Formula; Space group; Functional; Result
Ni₅GeAs; #123; DFT (r2SCAN); "Ni–As nearest-neighbor distance 2.33 angstrom; Ni–Ge nearest-neighbor distance 2.49 angstrom; Ni–Ni nearest-neighbor distance 2.49 angstrom"
Ag₃Cu₂F₇; #139; r2SCAN+U; "Cu–F nearest-neighbor distance 1.87 angstrom; Ag–F nearest-neighbor distance 2.27 angstrom"
Nb₁₂PtGa₃; #47; DFT (r2SCAN); "Nb–Nb nearest-neighbor distance 2.48 angstrom; Nb–Ga nearest-neighbor distance 2.86 angstrom; Nb–Pt nearest-neighbor distance 2.86 angstrom"
Nd₅O₄(TeO₃)₂Cl₃; #12; DFT (r2SCAN); "Te–O nearest-neighbor distance 1.83 angstrom; Nd–O nearest-neighbor distance 2.27 angstrom; Nd–Cl nearest-neighbor distance 2.99 angstrom"
La₃Ag₂Zn₂; #71; DFT (r2SCAN); "Zn–Zn nearest-neighbor distance 2.56 angstrom; Ag–Zn nearest-neighbor distance 2.78 angstrom; La–Zn nearest-neighbor distance 3.14 angstrom"
SrRh₂GaSn; #129; DFT (r2SCAN); "Rh–Ga nearest-neighbor distance 2.49 angstrom; Rh–Sn nearest-neighbor distance 2.63 angstrom; Sr–Ga nearest-neighbor distance 3.39 angstrom"
KCaSbS₄; #11; r2SCAN+rVV10; "Sb–S nearest-neighbor distance 2.31 angstrom; Ca–S nearest-neighbor distance 2.88 angstrom; K–S nearest-neighbor distance 3.12 angstrom"
Ca₆Cu₂Sn; #71; DFT (r2SCAN); "Cu–Cu nearest-neighbor distance 2.40 angstrom; Ca–Cu nearest-neighbor distance 2.98 angstrom; Ca–Sn nearest-neighbor distance 3.25 angstrom"
Ba₂Au₂In₃; #12; DFT (r2SCAN); "Au–In nearest-neighbor distance 2.82 angstrom; Ba–Au nearest-neighbor distance 3.48 angstrom"
C16 Zr₂Fe; -; DFT (r2SCAN); "Fe–Fe nearest-neighbor distance 2.60 angstrom; Zr–Fe nearest-neighbor distance 2.80 angstrom"
Rb₂Co₃Se₄; #69; r2SCAN+rVV10; "Co–Se nearest-neighbor distance 2.32 angstrom; Rb–Se nearest-neighbor distance 3.46 angstrom"
C15H14Cl2CuN6O2; P-1; r2SCAN+rVV10; "C–H nearest-neighbor distance 1.08 angstrom; N–N nearest-neighbor distance 1.30 angstrom; O–N nearest-neighbor distance 1.35 angstrom; C–N nearest-neighbor distance 1.36 angstrom; Cu–N nearest-neighbor distance 1.99 angstrom; Cu–Cl nearest-neighbor distance 2.27 angstrom"